First-principles data

Q: What does r²SCAN give for Cu2BeSnS4 (space group I-42m) (at 300 K)?
A: The single-grain lattice thermal conductivity κ_l (a axis, 100 nm grain) is 3.3 W m-1 K-1, the κ_L ∥ b (within one 100 nm grain) is 3.3 W m-1 K-1 and the lattice thermal conductivity along the c axis within a single 100 nm grain is 2.7 W m-1 K-1.

Q: What does r²SCAN give for ZnVO3F (space group P21/m) (at 300 K)?
A: The single-grain lattice thermal conductivity κ_l (a axis, 100 nm grain) is 1.8 W m-1 K-1, the κ_L ∥ b (within one 100 nm grain) is 2.7 W m-1 K-1 and the lattice thermal conductivity along the c axis within a single 100 nm grain is 2.2 W m-1 K-1.

Task: estimate the r2SCAN+U result for Ba2Cu2NiF12 (space group P-1) (at 600 K).
Answer: single-grain lattice thermal conductivity κ_l (a axis, 100 nm grain) 1.1 W m-1 K-1, κ_L ∥ b (within one 100 nm grain) 1.1 W m-1 K-1 and lattice thermal conductivity along the c axis within a single 100 nm grain 0.93 W m-1 K-1

Task: estimate the r²SCAN result for InSiO₃ (space group P-31m) (T = 300 K).
Answer: single-grain lattice thermal conductivity κ_l (a axis, 100 nm grain) 11 W m-1 K-1, κ_L ∥ b (within one 100 nm grain) 11 W m-1 K-1 and lattice thermal conductivity along the c axis within a single 100 nm grain 4.5 W m-1 K-1